The band of the O-H stretch of hydrogen-bonded OH bonded to Si (the lower in wavenumber of 2 such; one mode per cell) at the reacting site before the step O-H* + O-SiCl3* → (O)2SiCl2* + HCl (earlier: SiCl4 binds at O-H and loses Cl as HCl) on amorphous SiO2 surface with 4.1 OH groups per nm² (A_cell = 1.5 nm²) was studied in r2SCAN+rVV10 (remark: such values missed their lab check in r2SCAN+rVV10; one small patch, and a learned potential made the glass), where its harmonic wavenumber equals 3490 cm-1 and its harmonic wavenumber with D in place of H equals 2544 cm-1.
an isolated pair of neutral N and Cl atoms (lowest electronic state found, relative to the separate atoms) was studied in scalar-relativistic r2SCAN (remark: not checked against measurements), where its interaction energy (0.1 Å apart) equals 8947.0 eV, its interaction energy (0.125 Å apart) equals 6291.9 eV, its interaction energy (0.15 Å apart) equals 4660.1 eV, its interaction energy (0.2 Å apart) equals 2802.8 eV, its interaction energy (0.25 Å apart) equals 1792.4 eV and its interaction energy (0.3 Å apart) equals 1190.9 eV.
H/NiSi(111) (Ni/Si termination, Si precoverage 13.0 nm⁻²) (lateral cell area: 1.54 nm²) was studied in rev-vdW-DF2 (remark: the search may have missed a lower arrangement of the layer), where its net Bader charge on the adsorbate equals -0.63 e, its work function change on adsorption equals -0.09 eV and its highest harmonic wavenumber of the adsorbate equals 2036 cm-1.
Zn-Si co-doped wurtzite AlN with 8.33% Zn and 8.33% Si on the cation sites ((0001) film, -1% epitaxial strain, one Al40Zn4Si4N48 SQS supercell, single-domain state) was studied in DFT (PBEsol) (remark: the same calculation in r2SCAN+rVV10 missed its lab check), where its piezoelectric constant d33,f of a clamped film (along its normal) equals 3.41 pm/V.